- δ1-molybdenum mononitride(11-20) surface, 4.3 Å film: GGA-PBEsol work function 4.16 eV [experiment: MoN (phase not stated): work function = 5.33 eV (capacitor top electrode material)]
- Al2Li3, (10-11) film, about 11 Å thick ({411} on the underlying cubic axes), with Cd for the outermost Li: GGA-PBEsol work function 4.14 eV
- elemental chromium, (111) film, about 11 Å thick, with Fe for the outermost Cr: rVV10 (remark: doubtful) work function 4.56 eV
- monoclinic ZrGeSi(001) surface (C2/c, No. 15), 6.8 Å film: GGA-PBE work function 3.57 eV
- CoSi2 (P-3m1), (11-20) surface, 5.6 Å film: DFT-LDA work function 4.91 eV [experiment: CoSi2 (Fm-3m): work function = 4.4 eV (approximate mid-value of reported values)]
- monoclinic Cs4NF(010) surface (C2/m, No. 12), 6.8 Å film: GGA-PBE work function 2.04 eV
- hexagonal VPBr (P63mc, No. 186), sheet, 4 layers: DFT-LDA (remark: doubtful) work function 5.35 eV
- Co2Si-type dinickel germanide(010) surface, 7.6 Å film: DFT-LDA work function 5.09 eV
- orthorhombic NiHfGeSi(100) surface (Pmn21, No. 31), 3.9 Å film: DFT-LDA work function 4.72 eV
- trigonal Ni2RuSi6(10-10) surface (P-3m1, No. 164), 13.3 Å film: BLYP work function 4.29 eV
- antifluorite dimagnesium stannide(110) surface (Fm-3m, No. 225), 7.1 Å film: GGA-PBEsol work function 4.16 eV
- Au3In, (100) film, about 7 Å thick, with Cd for the outermost Au: GGA-PBEsol work function 4.17 eV